| Formula | Space group | System | Method | Remark | Result | experiment |
|---|---|---|---|---|---|---|
| ordered TiSi<sub>0.5</sub>Ge<sub>0.5</sub> | - | film, in (100) orientation,, ≈7-Å-thick layer with the outermost Ti substituted by Pt, indices in the ordered crystal's lattice basis | PBEsol | - | calculated E<sub>g</sub> 0.00 eV | - |
| NiAs-type AlAs | P63/mmc | - | PET-OMat-S (machine-learned potential) | - | formation energy per atom -0.20 eV per atom | AlAs (F-43m): formation enthalpy -27.8 kcal/mol, or -0.603 eV/atom (298 K) |
| ordered LiTa<sub>0.5</sub>Nb<sub>0.5</sub>O<sub>3</sub> | R3 | V<sub>Ta</sub><sup>0</sup>, 40-atom simulation cell | WC | - | M<sub>tot</sub> per cell 5 μ_B; largest atomic spin magnetic moment 0.826 μ_B | - |
| WMo<sub>2</sub> | C2/m | - | SevenNet-l3i5 (machine-learned potential) | - | formation energy per atom -0.04 eV per atom | - |
| ordered In<sub>0.5</sub>Ga<sub>0.5</sub>As<sub>0.5</sub>Sb<sub>0.5</sub> | R3m | As<sub>Sb</sub><sup>0</sup>, 28-atom simulation cell, with respect to the elemental phases | LDA | doubtful: it includes the strain energy of another functional's geometry | defect formation enthalpy ΔH<sub>f</sub> -0.18 eV | - |
| Ga<sub>3</sub>N<sub>2</sub>As(100) | Imm2 | 5.1 Å thick film | PBEsol | - | CBM depth below vacuum 4.29 eV | - |
| Ag(111) | - | 4.7 Å thick film | SevenNet-0 (machine-learned potential) | - | specific surface energy 0.77 J/m2 | Ag (Fm-3m): mean surface energy 1.13 J/m² (solid-vapor interface) |
| Li4NCl | R-3m | - | revPBE | - | cell volume per atom 13.7 Å³ per atom | - |